crystal & symmetry & system & method & remark & result & lab value \\
\hline
ordered Sr$_{0.7}$Ca$_{0.3}$(100) & P$\bar{1}$ & 11.1 Å film & r2SCAN+D3(BJ) & - & electron work function 2.5 eV & - \\
NbMo$_3$As$_6$ & Cm & neutral niobium antisite on the molybdenum site (next to 6 As, 3 Mo and 2 Nb), 30-atom cell & HSE06 & - & average DOS within approximately ±0.4 eV of the Fermi level 0.327 states/eV per atom & - \\
YSc$_2$Al & P4mm & substitutional tin on the aluminum site, 1 in 8 & PET-OMat-S (machine-learned potential) & - & substitution energy E$_{sub}$ -0.4 eV & - \\
Ru$_7$IrSi$_8$ & Fmmm & neutral silicon monovacancy (next to 2 Ir and 6 Ru), 32-atom cell & PBEsol & doubtful & average DOS within approximately ±0.4 eV of the Fermi level 0.197 states/eV per atom & - \\
Mg2Ni3In & P63/mmc & (10-10) surface, 8.8 Å film & MACE-MPA-0 (machine-learned potential) & - & surface energy γ 1.3 J/m^2 & - \\
HfZrTiNi$_4$As$_2$P$_2$ & Pm & - & SevenNet-0 (machine-learned potential) & - & volume 15 Å^3/atom & - \\
K$_2$HSBr & P2$_1$/m & - & PBEsol & without LO-TO splitting & highest Γ-point phonon frequency 2562 1/cm & - \\
5H-CaAlSi & - & substitutional germanium on the silicon site (site 3 of 3), 1 in 20 & LDA & doubtful: it includes the strain energy of another functional's geometry & substitution energy E$_{sub}$ -0.3 eV & - \\
Sc2GeSb2Te7 & P-3m1 & P substituting for Te (next to 3 Sc), 1 in 21 & HSE06 & - & theoretical maximum gap around the Fermi energy 0.715 eV; theoretical gap between the highest occupied and lowest unoccupied levels 0.000 eV & - \\
YTi$_2$Co$_3$(110) & P4/mmm & 6.3 Å film & r2SCAN & doubtful & average DOS within approximately ±0.2 eV of the Fermi level 0.983 states/eV per atom & - \\
KAcSeTe & R3m & neutral tellurium monovacancy, 28-atom cell & r2SCAN & - & cell spin magnetic moment 0.004 Bohr magnetons; largest on-site spin moment 0.000 Bohr magnetons & - \\
Sn3Se4 & C2/m & - & TM & doubtful: it includes the strain energy of another functional's geometry & E$_{form}$ -0.4 eV per atom & - \\
Rh$_4$Cu$_5$ & I4/mmm & substitutional aluminum on the copper site (next to 4 Cu and 8 Rh), 1 in 15 & PBEsol & - & substitution energy E$_{sub}$ -1.8 eV & - \\
Ba4SbBr5 & C2/m & (110) surface, 4.7 Å film & LDA & - & E$_{vac}$ − E$_{CBM}$ 3.5 eV & - \\
Li$_2$TlCl$_3$ & - & (010) thin film, about 8 Å thick (on the ordered crystal's own axes) & r2SCAN & - & theoretical minimum direct band gap 3.874 eV & - \\
SrIr$_2$O$_6$ & P$\bar{3}$1m & - & r2SCAN & - & volume 14 Å^3/atom & - \\
Pt$_4$GaSn & P4/mmm & neutral tin monovacancy, 24-atom cell, from the pure elements & SCAN+rVV10 & doubtful: it includes the strain energy of another functional's geometry & formation enthalpy 4.7 eV & - \\
La$_2$PtN$_2$(001) & I4/mmm & 12.6 Å film & vdW-DF-cx & - & electron work function 2.5 eV & - \\
Cu2SnCl6 & R3 & sheet, 4 layers & rVV10 & doubtful: the gap is so narrow that the bands may be inverted & harmonic average of the effective mass of holes over crystal directions 1.565 m_e & - \\
Mg$_{14}$GaSn & Amm2 & - & r2SCAN & - & average DOS within approximately ±0.4 eV of the Fermi level 0.358 states/eV per atom & - \\
GaAlNP & P3m1 & neutral nitrogen monovacancy, 36-atom cell, from the pure elements & r2SCAN & - & formation enthalpy 2.8 eV & - \\
BaLaZn$_2$Si$_2$ & P$\bar{3}$m1 & substitutional rubidium on the barium site, 11.1% Rb & r2SCAN & - & lattice constant a 4.270 Å; unit cell dimension c 9.374 Å; avg. dopant–NN distance (12 neighbors) 3.603 Å; volumetric strain based on volume per atom 0.246 % & - \\
Rb$_2$Pt$_3$S$_4$ & Fmmm & substitutional oxygen on the sulfur site, 1 in 16 & PBEsol & - & substitution energy E$_{sub}$ 0.2 eV & - \\
silicon dioxide & Cmc2$_1$ & substitutional hydrogen on the oxygen site (site 2 of 5), 1 in 16 & HSE06 & - & theoretical maximum gap around the Fermi energy 4.240 eV; theoretical gap between the highest occupied and lowest unoccupied levels 2.231 eV; cell spin magnetic moment 1 Bohr magnetons; largest on-site spin moment 0.098 Bohr magnetons & undoped SiO2 (amorphous, fused silica): band gap = 9.0 eV (298 K) \\
NaPdPS$_4$ & Fmmm & neutral phosphorus antisite on the sulfur site, 28-atom cell, from the pure elements & MS2 & doubtful: it includes the strain energy of another functional's geometry & formation enthalpy 1.6 eV & - \\
Ti10Sn7 & P-31m & - & r2SCAN & - & lattice constant a 8.196 Å; unit cell dimension c 5.580 Å; mass per unit volume 6.699 g/cm3; mean nearest-neighbor separation 2.754 Å; separation of the closest pair of atoms 2.678 Å & - \\
Ba$_2$TlPCl$_2$ & P$\bar{6}$m2 & - & r2SCAN & doubtful & m$_e$* 0.45 m_e & - \\
LuIrAl & P-62m & (10-10) surface, 6.0 Å film & TASK & doubtful & average DOS within approximately ±0.2 eV of the Fermi level 0.456 states/eV per atom & - \\
ordered BaAg$_2$Sb$_{0.5}$As$_{1.5}$ & P$\bar{4}$m2 & neutral barium monovacancy, 30-atom cell, from the pure elements & r2SCAN & - & formation enthalpy 4.4 eV & - \\
ordered AgAlTe$_{0.5}$Se$_{1.5}$ & C2 & - & r2SCAN & - & m$_e$* 0.16 m_e & - \\
ordered In$_{0.6}$Al$_{0.4}$As$_{0.2}$Sb$_{0.8}$(100) & C2 & 9.9 Å film & r2SCAN & - & ionization energy 5.0 eV & - \\
PtNi3 & R-3m & (10-10) surface, 6.8 Å film & PBEsol & - & average DOS within approximately ±0.2 eV of the Fermi level 1.718 states/eV per atom; degree of spin polarisation around E$_F$ -71.27 %; largest on-site spin moment 0.832 Bohr magnetons & - \\